With GGA-PBEsol, we obtain for VFe2Ni [No. 166] a formation energy of 0.06 eV/atom.
Calculations on ordered ZnSn0.5Ge0.5N2 [No. 82] with PET-MAD-S 1.6 (machine-learned potential) yield a formation energy of -0.24 eV/atom.